compound  space group  case  method  remark  result
orthorhombic Y2TeS2  Immm  (011)-oriented surface  r²SCAN+rVV10  -  specific surface energy 0.52 J m-2
tetragonal Zr3GeO8  I-42m  (105)-oriented surface  DFT (r2SCAN)  -  specific surface energy 1.57 J m-2
monoclinic Pb2O(SO4)  C2/m  -  hybrid DFT (HSE06)  -  calculated minimum vertical gap between the valence and conduction bands 4.50 eV; calculated band gap with SOC 4.16 eV
cubic P4O6  I-43m  (310)-oriented surface  r²SCAN+rVV10  -  specific surface energy 0.01 J m-2
zircon-type PrVO4  -  -  derived from HSE06, and from the study of self-trapping (r²SCAN, with the carrier's self-interaction removed), with any spin-orbit correction  4f levels left out  calculated bandgap with any SOC correction, minus the depth of the hole polaron level 3.61 eV
monoclinic Y7ScO12  C2/c  -  r²SCAN+rVV10  -  magnetization M 0.00 μ_B/atom
orthorhombic Sr3(BO3)2  Pnnm  -  DFT (r2SCAN)  -  energy gain upon hole self-trapping 0.70 eV; position of the hole polaron level relative to the valence band edge 1.89 eV
monoclinic RhAl31Bi16Sb16  C2  -  r²SCAN+rVV10  -  magnetization M 0.00 μ_B/atom
rhombohedral ZrAl8C7  R-3m  (10-14)-oriented surface  DFT (r2SCAN)  on (10−14), next to Al  energy barrier for dissociating gaseous H2 on the surface (r²SCAN) 0.273 eV; r2SCAN E_act for H2_ads dissociation 0.37 eV; TS energy for H2 bond scission calculated with the r2SCAN meta-GGA 0.27 eV
gamma-Li3PS4  -  -  DFT (r2SCAN)  -  K_0 34 GPa
Bi2Se3  C2/m  interstitial Ag  a hydrogen-like model (on r²SCAN+rVV10's band mass)  a hydrogen-like estimate  donor transition level below the conduction band minimum 0.00 eV
tetragonal Tl2HgSiSe4  I-42m  (310)-oriented surface  r²SCAN+rVV10  perhaps lowered by a distortion  specific surface energy 0.37 J m-2
triclinic MnFe4Ga  P-1  -  DFT (r2SCAN)  -  volumetric mass density 7.70 g/cc; E_compound − E_competing phases 50 meV per atom; cohesive energy E_c 4.17 eV per atom; N(E_F) 0.57 per eV per atom
wollastonite (CaSiO3)  P-1  neutral Si vacancy (VSi), Si-rich limit  DFT (r2SCAN)  -  E_f 12.63 eV
monoclinic LiMnB2O5  P21/c  neutral O vacancy (VO), O-rich limit  r²SCAN+U  -  E_f 3.32 eV
trigonal Mg2Al2Te2Se3  P-3m1  -  r²SCAN+rVV10  -  V/N 26.0 Å³ per atom
cubic TiCoRuAl  F-43m  (110)-oriented surface, nonmagnetic calculation  DFT (r2SCAN)  -  specific surface energy 2.78 J m-2
NiV2O6  C2/m  element: O, face: (2 0 -1)  r²SCAN+U  -  surface oxygen vacancy formation energy 2.62 eV
β-K2SO4  -  -  hybrid DFT (HSE06)  -  calculated minimum vertical gap between the valence and conduction bands 7.37 eV
monoclinic Pb3TiO5  P21  -  r²SCANh  -  calculated energy gap 3.62 eV
SrIn2P2  P63/mmc  -  hybrid DFT (HSE06)  -  calculated minimum vertical gap between the valence and conduction bands 1.02 eV; calculated band gap with SOC 1.02 eV
SmCoGa4  Cmcm  (010) surface  RPBE  -  energy of carbon adsorption with the revised Perdew–Burke–Ernzerhof (RPBE) functional 3.02 eV; energy of oxygen adsorption with the revised Perdew–Burke–Ernzerhof (RPBE) functional -0.95 eV; RPBE adsorption energy of C relative to that of O 3.98 eV
monoclinic Li4Ni3MnFe2W2O16  Cm  (010)-oriented surface  r²SCAN+U  -  adsorption energy E_ads of NH3 on a surface metal or metalloid cation -1.24 eV
monoclinic CaNb2O6  P21/c  (012)-oriented surface  DFT (r2SCAN)  -  specific surface energy 0.84 J m-2